Calculated properties

We ran r2SCAN meta-GGA on O at an interstitial site in a-InGaZnO4 (at a site where it rests at charge 0 as a peroxide ion, with O bonded to In at 2.15 Å, Ga at 2.20 Å, In at 2.30 Å, and O bonded to Ga at 1.95 Å, Zn at 2.13 Å) (remark: a learned potential made the glass; not checked against measurements, and a related check on crystals missed; a single hole may be bound too weakly; one site in one model; includes a lasting rearrangement of the glass) and found that its effective correlation energy U is -0.67 eV.

When the Rh–Te pair (neutral atoms, isolated) (lowest state found, φ defined by V(r) = (Z_1Z_2e²/4πε_0r)φ(r)) is calculated with scalar-relativistic r2SCAN (remark: not checked against measurements), the screening function (0.35 Å apart) is 0.0922, the screening function (0.4 Å apart) is 0.0727, the screening function (0.45 Å apart) is 0.0592, the screening function (0.5 Å apart) is 0.0489, the screening function (0.6 Å apart) is 0.0335 and the screening function (0.7 Å apart) is 0.0225.

When gaseous Ag(CNMe) (name: (methyl isocyanide)silver) is calculated with ωB97X-D3(BJ), the Ag-C distance (center to ligand) is 2.305 Å.

When K on Zn's site in wurtzite ZnO [P63mc] (net spin 1 μB at charge 0 and 0 μB at charge -1) is calculated with HISS + one-dimensional multiphonon theory with HSE06 coupling (remark: near or past the s-wave limit, so it only shows fast capture; such values missed their lab check badly, and real capture can be far faster), the direct multiphonon capture cross-section at 300 K (hole capture at charge -1) is 5.6e-13 cm².